First-principles data

According to r2SCAN, a Ga atom (bonded to 4 O; 3.02 Å from the defect) at an O vacancy holding one H (charge -1; as H on metal; the missing O was bonded to 3 In and 1 Zn; nearest metals In at 2.1 Å, Zn at 2.3 Å, In at 2.5 Å, In at 2.8 Å and Ga at 3.0 Å) in non-crystalline InGaZnO4 (remark: such values missed their lab check; a learned potential made the glass; it may ionize in a larger cell; metals trap two of the electrons, and in HSE06 such forms are almost never as stable as charge +1; includes a lasting rearrangement of the glass) has a ⁷¹Ga quadrupolar coupling constant C_Q of -17.6 MHz and an electric-field-gradient (EFG) asymmetry η of 0.41.